DFT results

With PBEsol at r2SCAN's lattice, we obtain for C on N's site next to C on Si's site in β-Si3N4 (space group P63/m) (charge +1, C1 symmetry) (remark: the structure may be metastable in r2SCAN) a mean distance from C to 3 N neighbours (for the defect's C nearest to N, 84-site cell, one k-point) of 1.516 Å and a C–C bond length at the defect (84-site supercell, single k-point) of 1.692 Å.

With rev-vdW-DF2, we obtain for SiH$_{2}$Br/MoSi$_{2}$(10$\bar{1}$1) (hexagonal phase, Si termination) (remark: some starts fell apart, so it may be short-lived) a closest Si(ads)–Mo(surf) contact of 2.54 Å, a shortest Si_ads–Si_surf distance of 2.83 Å, a maximum Si–H bond distance in the adsorbate of 1.53 Å and a Si–Br bond length in the adsorbate of 2.40 Å.

With r2SCAN+rVV10, we obtain for bulk monoclinic (P21/c) HfO2 (clamped to the polar phase's lattice in its (001) plane, twofold axis a along the polar phase's long axis) (remark: not checked against measurements) a theoretical energy band gap of 4.65 eV.

With rev-vdW-DF2, we obtain for the BO/Mo(321) adsorption system a Bader net charge Q$_{ads}$ of -1.02 e, a work function change upon adsorption at one adsorbate per 1.11 nm² of 0.15 eV and a top harmonic vibrational frequency of the adsorbed species of 1056 cm-1.

With optB88-vdW//rev-vdW-DF2, we obtain for AlFI$_{2}$* → AlFI* + I* on Al/Rh-terminated RhAl(110) (remark: the same calculation in rev-vdW-DF2 missed its lab check; a bond is so stretched that an adsorbate may be little more than its pieces) an activation energy (E$_{a}$) relative to the adsorbed reactant state of 0.16 eV.

Calculations on the recoil ejection of SiHF2 from the surface of (111)-oriented Si slab with one Si-H bond per top atom, to which 1.7 HF per nm² is then added (kick along the outward normal to the group SiHF2 as a whole, which has 1 Si-Si bond to the surface and whose Si lies 0.65 Å below the highest atom, 1.15 nm² cell at 0 K) with r²SCAN (remark: on a coarse k-mesh that may miss the band edges) yield a theoretical electronic band gap of the surface slab before the recoil impulse of 1.53 eV.

With binary-encounter-Bethe (BEB) theory on Hartree-Fock orbitals with an ωB97M-V threshold, we obtain for gaseous SiMe3(OtBu) (name: (tert-butoxy)trimethylsilane) (remark: not checked against measurements) a Maxwellian electron-impact ionization rate coefficient at T$_{e}$ = 2 eV of 3.2e-16 m³/s, a Maxwellian electron-impact ionization rate coefficient at T$_{e}$ = 3 eV of 3.2e-15 m³/s, a Maxwellian electron-impact ionization rate coefficient at T$_{e}$ = 5 eV of 2.4e-14 m³/s and a Maxwellian electron-impact ionization rate coefficient at T$_{e}$ = 10 eV of 1.4e-13 m³/s.

Calculations on aqueous [CrO2(O2)(OH)]⁻ (roughly trigonal bipyramidal, singlet, ligand bound by 2 O; ligand, in any protonation state: peroxide) with ωB97M-V/SMD//B3LYP-D4 with no outer waters yield a lowest Wiberg bond order from Cr to the ligand's O of 0.61, a highest Wiberg bond order from Cr to the ligand's O of 0.70, a Wiberg index of the chromium–oxo bond of 1.69 and a bond order between chromium and coordinated OH⁻ from Wiberg analysis of 0.68.

With rev-vdW-DF2//r2SCAN+rVV10, we obtain for the reaction Zr* + F* + Hdmae(g) → Zr(dmae)* + HF(g) (dmae = 2-dimethylaminoethoxide) at a top Zr atom (originally bonded to 6 F) on β-ZrF$_{4}$ (100) facet (1.54 nm² cell) (remark: not checked against measurements) a reaction energy of ligand uptake of -0.95 eV.

Calculations on a regular Si-Si bond (charge 0; 1.4 Å into the Si0.75Ge0.25 from the interface; nearest its centre are Si at 1.1 Å, Si at 1.1 Å and O at 2.2 Å) in a stack of SiO2 on Si0.75Ge0.25(001) strained to Si with PBEsol on HSE06 geometries (remark: atoms' shifts narrowly missed their lab check; one small model of the interface; the alloy is an ordered stand-in; atoms move off their sites) yield a change in initial-state Ge 2p binding energy caused by the defect at one atom 3.8 Å from its centre of -0.01 eV, a change in initial-state O 1s binding energy caused by the defect at one atom 4.0 Å from its centre of 0.02 eV, a change in initial-state Si 2p binding energy caused by the defect at one atom 4.0 Å from its centre of -0.10 eV, a change in initial-state Si 2p binding energy caused by the defect at one atom 4.2 Å from its centre of -0.19 eV, a change in initial-state Si 2p binding energy caused by the defect at one atom 4.3 Å from its centre of -0.19 eV and a change in initial-state Si 2p binding energy caused by the defect at one atom 4.4 Å from its centre of -0.20 eV.

Calculations on Mg-doped wurtzite ZnO with Mg on 16.7% of cation sites (stress-free, one quasi-random Zn40Mg8O48 cell, single domain) with GGA-PBEsol (remark: the same calculation in r2SCAN+rVV10 missed its lab check) yield a piezoelectric modulus d$_{33}$ of 12.9 pm/V, a piezoelectric modulus d$_{31}$ of -6.3 pm/V, a piezoelectric modulus d$_{15}$ of -12.7 pm/V and a d$_{33}$,f of a substrate-clamped film along the c axis of 6.38 pm/V.

Calculations on the reaction O-H* + MoCl5 → O-MoCl4* + HCl on TiN(111), with a full layer of O in the places of the next N, and H on one O in three (0.93 nm² cell, gas at 10 Pa) with transition-state theory on rev-vdW-DF2//r2SCAN+rVV10 (remark: this method missed its lab check on sticking probabilities; includes a rearrangement of the surface; the saddle may be that of another motion) yield a log10 of the net rate per site in s⁻¹ at 150 °C, ignoring competing reactions of 4.1, a log10 of the net rate per site in s⁻¹ at 250 °C, ignoring competing reactions of 4.1, a log10 of the net rate per site in s⁻¹ at 350 °C, ignoring competing reactions of 4.1 and a log10 of the net rate per site in s⁻¹ at 450 °C, ignoring competing reactions of 4.1.

With r2SCAN+rVV10, we obtain for the reaction Ta-O + NH3 → Ta-NH2 + H-O of one molecule with one Ta-O bond in amorphous Ta$_{2}$O$_{5}$ network (at one 2.04 Å bond picked for a low transition state, with the attacked Ta bonded to 6 O, and the leaving O to 2 Ta at an angle of 110° to the bond, in the product) (remark: a learned potential made the glass; other bonds change too; the attacked bond doesn't fully break) a distance between the attacked Ta and the leaving O of 2.16 Å, a r(Ta_attacked–N_molecule) of 2.45 Å, a separation of the migrating hydrogen from the molecule-derived nitrogen of 2.99 Å and a distance d(O–H) between the leaving and transferred atoms of 0.97 Å.

With a mean-field microkinetic model on rev-vdW-DF2 (worse than guessing on published processes), we obtain for thermal ALD of RuSi on Ru/Si-terminated CsCl-type RuSi(110) from Ru(dmbd)(CO)3, then SiCl4, then H2 (doses: 10 Pa for 2 s then 100 Pa for 10 s then 100 Pa for 10 s, with 5 s purges, dmbd: 2,3-dimethylbutadiene) (remark: this model missed its lab check; growth from the precursor alone may be false; the model has no sink for the precursor's carbon, so any that stays limits growth; some by-products' volatility is assumed; no growth of RuSi, with solid C favoured; that may be false, as this functional puts deposition too far uphill; not yet steady) a net growth per cycle (GPC) of Ru at 100 °C of 0.00 atoms/nm² and a net growth per cycle (GPC) of Si at 100 °C of 0.00 atoms/nm².

With RPBE on r2SCAN+rVV10 geometries, we obtain for In adatom on free-standing O-doped 1H-MoSe$_{2}$ monolayer (one upper-face Se replaced by O) (remark: not checked against measurements) a ΔE‡ for downward passage through the sheet, relative to the landing site on the upper face of 5.42 eV and an energy barrier for penetration through the sheet from below, measured from the landing site of 5.14 eV.

Calculations on CH$_{3}$O* → CH$_{3}$* + O* on Al/Ir-terminated IrAl(110) with RPBE//rev-vdW-DF2 yield an activation energy (E$_{a}$) relative to the adsorbed reactant state of 1.56 eV.